With r2SCAN, we obtain for Pd3ScCa2 (space group P4/mmm, #123) a formation energy of -0.8 eV/atom.
With LDA, we obtain for Br substituting for O (site 3 of 4) in La3AlO6 (space group Cmc21) (1 in 24) a net spin moment of the cell of 1 μB and a largest spin moment on one atom of 0.412 μB.
Calculations on zinc substituting for iron (ZnFe) in Al5FeHf (space group P4/mmm, #123) (1 in 4) with r2SCAN yield a density of states within about 0.4 eV of the Fermi level of 0.351 states/eV per atom.
Calculations on Y2P2TeSe (space group P-1, #2) with PBEsol yield a density of states within about 0.4 eV of the Fermi level of 0.231 states/eV per atom and an energy of mixing from YPSe and YPTe in the P21/m structure of 32.19 meV/atom.
With PBEsol, we obtain for scandium substituting for yttrium (ScY) in Pd4YMg3 (space group P4/mmm, #123) (1 in 4) a substitution energy of -0.2 eV.
With r2SCAN, we obtain for molybdenum substituting for vanadium (Mo_V) in W2VGeSi5 (space group I4mm, #107) (1 in 4) a lattice constant a of 3.206 Å, a lattice constant c of 23.61 Å, a mean distance from the doped site to its 10 nearest neighbours of 2.628 Å and a change in volume per atom of 0.453 %.
Calculations on AlGeO3 (space group P-31m, #162) with r2SCAN yield an electron effective mass of 0.43 m_e.
With LDA, we obtain for phosphorus substituting for tellurium (PTe) (site 1 of 3) in Hg2Cd2STe3 (space group Pmm2, #25) (1 in 12) (remark: doubtful: it includes the strain energy of another functional's geometry) a substitution energy of 0.9 eV.
Calculations on NiUBa2O6 (space group Fm-3m, #225) with PBEsol+U yield a bulk modulus of 129 GPa.
With PBEsol, we obtain for CrFrSe2 (space group R3m, #160) a bulk modulus of 48 GPa.
Calculations on PtPd3Si4 (space group Pm, #6) with PBEsol yield a computed band gap of 0.0 eV.
Calculations on indium substituting for aluminum (InAl) (next to 3 Ag and 9 Al) in Al2CuAg (space group P3m1, #156) (1 in 18) with LDA yield a density of states within about 0.4 eV of the Fermi level of 0.302 states/eV per atom.